First-principles data

Formula	Symmetry	System	Functional	Remark	Result
carborundum	P6<sub>3</sub>mc, #186	substitutional P on the Si site at the C core of the basal 90° Shockley partial dislocation, 4H polytype, Burgers vector 1/3⟨1-100⟩, line along ⟨11-20⟩, glide plane (0001), core structure: glide set, with the double-period reconstruction, one defect per 12.3 Å of line	dielectric-dependent r²SCAN hybrid on r²SCAN geometries	the same calculation in r2SCAN missed its lab check in Si	binding energy to the dislocation (positive if they attract, charge +1) 0.35 eV
gallium monoarsenide	F-43m, #216	As-site Si in the core of the 90° As-core Shockley partial, Burgers vector 1/6⟨112⟩, line along ⟨110⟩, glide plane (111), core structure: glide set, with the double-period reconstruction, one defect per 16.0 Å of line	r²SCAN	this method missed its lab check in Si; includes the potential of a charged line, which depends on the cell	binding energy to the dislocation (positive if they attract, charge -1) 0.89 eV
Si	Fd-3m	Ga on Si's site at the Lomer edge dislocation, Burgers vector 1/2⟨110⟩, line along ⟨110⟩, glide plane (001), core structure: 5/7 ring, one defect per 15.4 Å of line	HSE06 on r²SCAN geometries	the same calculation in r2SCAN missed its lab check; the crystal between the cell's cores is strongly sheared	binding energy to the dislocation (positive if they attract, charge -1) 0.84 eV
gallium mononitride	P6<sub>3</sub>mc, #186	Fe_Ga at a c-type screw threading dislocation, Burgers vector [0001], line along [0001], lowest core structure found, one defect per 10.4 Å of line	HSE06 on r²SCAN geometries	the same calculation in r2SCAN missed its lab check in Si	binding energy to the dislocation (positive if they attract, Fermi level 1.36 eV above the valence band) 1.30 eV; binding energy to the dislocation (positive if they attract, Fermi level 3.07 eV above the valence band) 1.30 eV
elemental tantalum	Im-3m, #229	substitutional Ti on the Ta site at the 1/2⟨111⟩ screw dislocation, Burgers vector 1/2⟨111⟩, line along ⟨111⟩, one defect per 8.5 Å of line	GGA-PBEsol	the same calculation in r2SCAN missed its lab check	binding energy to the dislocation (positive if they attract) 0.17 eV
Ge	Fd-3m	Zn on Ge's site at the 90° Shockley partial, Burgers vector 1/6⟨112⟩, line along ⟨110⟩, glide plane (111), core structure: glide set, with the double-period reconstruction, one defect per 16.1 Å of line	dielectric-dependent r²SCAN hybrid on r²SCAN geometries	the same calculation in r2SCAN missed its lab check in Si; an electronic state is unsure	binding energy to the dislocation (positive if they attract, charge -2) 0.52 eV
columbium	Im-3m, #229	substitutional Si on the Nb site at the 1/2⟨111⟩ screw dislocation, Burgers vector 1/2⟨111⟩, line along ⟨111⟩, one defect per 8.5 Å of line	GGA-PBEsol	the same calculation in r2SCAN missed its lab check in other metals	binding energy to the dislocation (positive if they attract) 0.20 eV
molybdenum	Im-3m, #229	substitutional Al on the Mo site at the 1/2⟨111⟩ screw dislocation, Burgers vector 1/2⟨111⟩, line along ⟨111⟩, one defect per 8.1 Å of line	r²SCAN on PBEsol geometries	this method missed its lab check in other metals	binding energy to the dislocation (positive if they attract) 0.38 eV
wolfram	Im-3m, #229	substitutional Os on the W site at the 1/2⟨111⟩ screw dislocation, Burgers vector 1/2⟨111⟩, line along ⟨111⟩, one defect per 8.2 Å of line	RPBE on PBEsol geometries	the same calculation in r2SCAN missed its lab check	binding energy to the dislocation (positive if they attract) 0.62 eV
iridium	Fm-3m, #225	Al solute substituting for Ir at the 60° dislocation with Burgers vector 1/2⟨110⟩, Burgers vector 1/2⟨110⟩, line along ⟨110⟩, glide plane (111), one defect per 8.1 Å of line	r²SCAN on PBEsol geometries	this method missed its lab check in other metals	binding energy to the dislocation (positive if they attract) 0.40 eV
copper	Fm-3m, #225	Fe solute substituting for Cu at the 60° dislocation with Burgers vector 1/2⟨110⟩, Burgers vector 1/2⟨110⟩, line along ⟨110⟩, glide plane (111), one defect per 7.6 Å of line	r²SCAN on PBEsol geometries	this method missed its lab check; only the best place tried, as it's hardly bound or is repelled	binding energy to the dislocation (positive if they attract) 0.07 eV
Rh	Fm-3m	interstitial Rh at the 1/2⟨110⟩ edge dislocation, Burgers vector 1/2⟨110⟩, line along ⟨112⟩, glide plane (111), one defect per 9.3 Å of line	RPBE on PBEsol geometries	the same calculation in r2SCAN missed its lab check in other metals; may not be converged with the cell's size	binding energy to the dislocation (positive if they attract) 3.77 eV
aluminium	Fm-3m, #225	H interstitial at the 1/2⟨110⟩ edge dislocation, Burgers vector 1/2⟨110⟩, line along ⟨112⟩, glide plane (111), one defect per 9.8 Å of line	RPBE on PBEsol geometries	the same calculation in r2SCAN missed its lab check; may be wrong, to judge by measurements	binding energy to the dislocation (positive if they attract) 0.16 eV